According to PBEsol, Hf<sub>2</sub>Ni<sub>2</sub>Zn<sub>3</sub>(001) (C2/m, No. 12) (11.6 Å thick) has a density of states within about 0.2 eV of the Fermi level of 0.603 states/eV per atom.
According to HISS, MoCu (P4/mmm, No. 123) has a computed band gap of 0.00 eV.
At the vdW-DF-cx level, an yttrium atom occupying a chromium lattice site in A15 trichromium silicide (substitution level 1/24) (remark: doubtful: it includes the strain energy of another functional's geometry) shows a substitution energy of 3.57 eV.
According to PBEsol, RaCd<sub>2</sub>P<sub>2</sub> (P-3m1, No. 164) has an energy of formation of -0.54 eV per atom.
According to PBEsol, Sc2IrCo (Fm-3m) has a density of states within about 0.4 eV of the Fermi level of 0.393 states/eV per atom, a spin polarisation near the Fermi level of 15.14 % and a largest spin moment on one atom of 0.476 μB.
According to PBEsol, the (11-20) surface of Pt3Ag (R-3m) (6.9 Å film) has a surface energy of 2.06 J/m².
According to N12, Rh substituting for Au in β-Ti3Au (Pm-3n) (1 in 8) has a density of states within about 0.4 eV of the Fermi level of 1.195 states/eV per atom.
At the r²SCAN+rVV10 level, a neutral carbon vacancy defect in Ti<sub>3</sub>SnC (Cmcm, No. 63) (supercell size: 30 atoms) shows a density of states within about 0.4 eV of the Fermi level of 0.742 states/eV per atom.
At the r²SCAN level, Fe<sub>3</sub>Co<sub>3</sub>Ni(110) (I4mm, No. 107) (5.2 Å thick) shows a net moment of 2.20 μB per atom.
At the PBEsol level, a hafnium atom occupying an indium lattice site in InGaB<sub>2</sub>P<sub>4</sub> (Amm2, No. 38) (substitution level 1/4) shows a substitution energy of -0.50 eV.
According to PBEsol, a neutral tantalum antisite on the niobium site in Hf<sub>2</sub>TaNbC<sub>4</sub> (R-3m, No. 166) (32 atoms per supercell, pure elements as reference) has a defect formation energy of -0.19 eV.
According to PBEsol, As substituting for S (next to 3 Zr) in a sheet of HfZr3S8 (1 in 24) has a computed widest gap near the Fermi level of 0.687 eV and a computed gap between filled and empty levels of 0.000 eV.
At the HSE06 level, the (100) surface of In4GaAs5 (I-4m2) (4.2 Å film) shows a computed smallest direct gap of 1.810 eV. In the lab, Ga0.2In0.8As (alloy, F-43m) shows a band gap of 0.51 eV (film, 300 K, direct; epitaxial single crystal on (100) GaAs, n = 1e17-1e18 cm-3, electroreflectance).
According to AM05, MgAgPdAl<sub>2</sub> (P-1, No. 2) has a density of states within about 0.4 eV of the Fermi level of 0.273 states/eV per atom.
At the PET-OMat-S (machine-learned potential) level, TiCuGa (P-62m, No. 189) shows an energy of formation of -0.27 eV per atom.
According to HSE06, the (110) surface of W2MoGe3Si3 (I4mm) (4.6 Å film) has a work function of 4.59 eV.